Computed values

At the hybrid DFT (HSE06) level, Y₃Ni₂Ag₃ intermetallic (P6̄2m, hexagonal) (remark: doubtful: the average over energy may be far from the value at the Fermi level itself, and can even change the other way) shows a density of states within about 0.2 eV of the Fermi level of 0.544 states/eV per atom.